DFT results

PBEsol run on Ba₂Ag (P3̄m1) (remark: without LO-TO splitting) finished: top zone-centre optical mode = 94 cm-1
PET-OMat-S (machine-learned potential) run on MnRh₂Al₃ (P4/mmm) (remark: without LO-TO splitting) finished: top zone-centre optical mode = 381 cm-1